Calculated properties

According to PBEsol ΔSCF on r2SCAN+rVV10 geometries, a surface Ni atom (bonded to H and 4 Si, and to Si of the adsorbate; 0.2 Å above the adsorbate-free surface's top heavy atom; one of 2 alike) beside intact adsorbed Si2H6 on bare (010) surface of NiSi (space group Pnma, b < a and b < c) (adsorbate coverage of 0.89 per nm²) (remark: its lab check passed, but had no case like this; the thin slab distorts; the surface is metastable, as it has a lower form; its calibration, in a metal, may not carry over; at best metastable, as a reacted form is lower) has a Ni 2p3/2 core-electron binding energy (CEBE) from EF on a scale anchored to one measured line of 853.42 eV.
At the RPBE ΔSCF on r2SCAN+rVV10 geometries level, a surface Ni atom (bonded to 6 Al and 4 Ni, and to O of the adsorbate; 0.2 Å below the adsorbate-free surface's top heavy atom) beside intact adsorbed OH on clean (110) surface of NiAl (adsorbate coverage of 1.08 per nm²) (remark: its lab check passed, but had no case like this) shows a Ni 2p3/2 core-electron binding energy (CEBE) from EF on a scale anchored to one measured line of 852.28 eV and a Ni 2p3/2 relative binding energy (substrate line set to zero) of -0.59 eV.